Computed values

Within r²SCAN, BaPd₂Si [Cmcm] is found to have a mean Bader charge (Ba) of 1.25 e, a mean Bader charge (Pd) of -0.75 e and a mean Bader charge (Si) of 0.25 e. Within r²SCAN+rVV10, MnMoSe4 [P-6m2] is found to have an energy above hull of 75 meV/atom, a cohesive energy of 4.02 eV/atom and a density of 6.24 g/cm³. Y3SbTe2 [P-3m1] was studied in r²SCAN+rVV10, where its bulk modulus equals 67 GPa. NbVO₄ [Cmm2] was studied in r²SCAN+U, where its shear modulus equals 85.4 GPa, its Young's modulus equals 225 GPa, its Poisson ratio equals 0.32, its density equals 5.17 g/cm³, its hydrostatic bulk modulus equals 197 GPa and its universal anisotropy index equals 1.2. Ca₄InSnN₂ [Amm2] was studied in r²SCAN, where its mean Bader basin volume (Ca) equals 14.3 Å³, its mean Bader basin volume (In) equals 35.8 Å³, its mean Bader basin volume (Sn) equals 39.8 Å³ and its mean Bader basin volume (N) equals 20.5 Å³. Within r²SCAN+U, CaCr₂(P₂O₇)₂ [P1] is found to have an electron density of states mass of 6.7 m_e, an effective density of conduction states at 300 K of 4.3e+20 per cm³, a distance to the next conduction band of its spin of 0.29 eV, a hole mass of 6.8 m_e, a hole density of states mass of 7.1 m_e and an effective density of valence states at 300 K of 4.7e+20 per cm³. Co₂NiPdAl₄ [R-3m] was studied in r²SCAN, where its plasma frequency equals 6.01 eV, its rms Fermi velocity equals 9.11 ×10⁵ m/s, its resistivity times mean free path equals 12.7 ×10⁻¹⁶ Ω m², its lowest plasma frequency equals 5.85 eV, its highest plasma frequency equals 6.08 eV and its resistivity times mean free path along best axis equals 12.4 ×10⁻¹⁶ Ω m². Within r²SCAN, ScNiAuIn [F-43m] is found to have an energy of formation of -0.51 eV/atom. La₂Cu₃ZnGe₄ [P-4m2] was studied in r²SCAN, where its nearest neighbours (Cu–Ge) equals 2.43 Å, its nearest neighbours (Zn–Ge) equals 2.54 Å and its nearest neighbours (La–Ge) equals 3.23 Å. Pt7SnGe2 [I4/mmm] was studied in r²SCAN, where its plasma frequency equals 4.40 eV, its rms Fermi velocity equals 6.21 ×10⁵ m/s, its resistivity times mean free path equals 17.0 ×10⁻¹⁶ Ω m², its lowest plasma frequency equals 4.27 eV, its highest plasma frequency equals 4.65 eV and its resistivity times mean free path along best axis equals 13.8 ×10⁻¹⁶ Ω m². Within r²SCAN+rVV10, KBeCl₃ [C2/m] is found to have a shear modulus of 10.3 GPa, a Young's modulus of 26.4 GPa, a Poisson ratio of 0.27, a density of 2.19 g/cm³, a hydrostatic bulk modulus of 18.7 GPa and a universal anisotropy index of 0.50. La2Pd3PtAl4 [P-4m2] was studied in r²SCAN (remark: elastically unstable), where its density equals 7.60 g/cm³. Within r²SCAN, LaRhIn [P-62m] is found to have a quadrupole coupling size (In) of 71.0 MHz and a highest NQR line (In) of 11.8 MHz. Within r²SCAN, Y₂Sc₂Ge₂C [I4/mmm] (remark: metallic, and in good metals electrons carry most of the heat) is found to have a bulk over shear modulus of 1.30, a longitudinal sound speed of 6.19 km/s, a transverse sound speed of 3.81 km/s, a mean sound speed of 4.21 km/s, a Debye temperature of 456 K and a minimum lattice thermal conductivity of 1.0 W/(m K). La₈NiSn₂ [C2/m] was studied in r²SCAN, where its width of hyperbolic range equals 0.00 eV and its mean interband ε2 from 800 to 2500 nm equals 43. Within r²SCAN, Li3Cu3Ta2S8 [I222] is found to have a volume of 22.0 Å³/atom.